Calculated properties

rev-vdW-DF2 gives TiHf<sub>5</sub>N<sub>6</sub> in R32, no. 155 a DOS near E<sub>F</sub> (about ±0.4 eV) of 0.278 states/eV per atom.

r2SCAN gives a neutral Sr vacancy (8-fold site) in Sr4Mg3 in P6/mmm (42-atom cell) a mean radial displacement of the defect's first coordination shell (positive outward) of -0.054 Å and a largest atomic shift in the host crystal of 0.662 Å.

SCAN+rVV10 predicts that a neutral Ga interstitial (Ga<sub>i</sub>) in GaZnBa in P-6m2, no. 187 (24-atom cell, from the pure elements) (remark: doubtful: it includes the strain energy of another functional's geometry) has a formation enthalpy of 0.43 eV.

PBEsol gives S substituting for O (site 3 of 4) in gamma-Y2Si2O7 in P21/c (7.14% S) a calculated largest E<sub>g</sub> near the Fermi energy of 4.472 eV and a calculated energy of the lowest unoccupied state relative to the highest occupied state of 4.472 eV.